Simulation summary

* TiSi2 [Cmcm], Sn migration by the interstitial mechanism, axes a < c < b: r2SCAN magnetic moment of Sn in the lowest-energy state 0 μ_B, ΔV_rel (ground state) 30.4 Å^3, nearest tin-silicon separation in the lowest-energy state 2.57 Å, nearest tin-titanium separation in the lowest-energy state 2.67 Å